Computed values

crystal & space group & case & functional & remark & result \\
\hline
MgTi4N5 & Immm & - & PET-MAD-S 1.6 (machine-learned potential) & - & formation energy from the elements -1.8 eV atom⁻¹ \\
PdV$_{6}$Sb & Pm-3 & platinum substitutional on palladium ($\mathrm{Pt_{Pd}}$), substituted fraction x = 1/4 & GGA-PBEsol & doubtful & net spin magnetization integrated over the cell 1.754 μB \\
Ga$_{2}$Co$_{2}$Fe$_{2}$NbTa & P-4m2 & - & MS2 & - & density of states within about 0.4 eV of the Fermi energy 0.450 states/eV per atom; electron spin polarization in an energy window around E$_{F}$ 93.74 %; largest on-site spin moment 0.832 μB \\
RhKSeS & C2/m & - & HSE06 & - & mean Se–neighbor distance (3 nearest neighbors) 2.498 Å; mean S–neighbor distance (3 nearest neighbors) 2.421 Å \\
InAg$_{2}$La$_{5}$ & I4/mcm & neutral silver antisite on the lanthanum site ($\mathrm{Ag_{La}}$) (14-fold site), 32-atom supercell, referenced to the pure elements & GGA-PBEsol & - & ΔE$_{f}$ 0.0 eV \\
HfCs$_{2}$Cl$_{4}$Br$_{2}$ & C2/m & (100) slab, 12.7 Å thick & HISS+SOC & doubtful: it includes the strain energy of another functional's geometry & surface formation energy 0.1 J m-2 \\
Zn$_{2}$RbBO$_{3}$Br$_{2}$ & R32 & mercury substitutional on zinc ($\mathrm{Hg_{Zn}}$), substituted fraction x = 1/8 & PET-OMat-S+D3(BJ) (machine-learned potential) & - & substitution energy 2.5 eV \\
AlNbHf$_{2}$ & P4/mmm & neutral niobium antisite on the aluminum site ($\mathrm{Nb_{Al}}$), 32 atoms per supercell & optPBE-vdW & - & density of states within about 0.4 eV of the Fermi energy 1.024 states/eV per atom \\